(10$\bar{1}$0) Sc$_2$Rh$_4$ZnSn surface in R$\bar{3}$m, rhombohedral, 3.8 Å slab by optPBE-vdW → DOS near E$_F$ (about ±0.2 eV) 0.459 states/eV per atom